compound & system & method & remark & calculated change in the band gap on doping (between the host-like band edges) [eV] \\
\hline
Be-doped Si (Fd-3m, 7.7×10²⁰ cm⁻³, 1.56 at.% substitutional Be) & periodic neutral impurities, r2SCAN lattice of the undoped host, spin-orbit coupling neglected & LAK on r2SCAN geometries & the same calculation in HSE06 missed its lab check & -0.124 \\